DFT results

Formula & Symmetry & System & Theory & Result \\
\hline
In2B2N3As & Cm, monoclinic & P = 2.5 GPa & DFT-PBE & average volume per atom 12.7 Å^3/atom \\
W4S7Se & Pm, monoclinic & - & HSE06@PBE & computed band-gap energy 1.31 eV \\
cubic perovskite CsMgF3 & - & - & GW (G0W0@PBE) & computed band-gap energy 10.50 eV \\
LiGaS2 & P21 & - & DFT-PBEsol & E_f -0.99 eV atom⁻¹ \\
Zr2InC MAX phase & - & - & DFT-r2SCAN & average volume per atom 18.4 Å^3/atom \\
CoNiGeSi & Pm & - & PET-OMat-S (machine-learned potential) & lowest zone-center optical phonon frequency (negative if imaginary) 120.5 cm⁻¹ \\
ZnGeO2 & C2/m, monoclinic & P = 4.5 GPa & rev-vdW-DF2 & average volume per atom 11.4 Å^3/atom \\
fluorite-type PtGa2 & Fm-3m & - & MACE-MPA-0 (machine-learned potential) & longitudinal wave velocity of the polycrystalline aggregate 3.302 km/s; aggregate shear-wave velocity V_S 1.274 km/s; Debye temperature from elastic constants 163.9 K \\